WC gives HfVW (P3m1) (in the TiVW lattice) a computed Eg of 0.0 eV.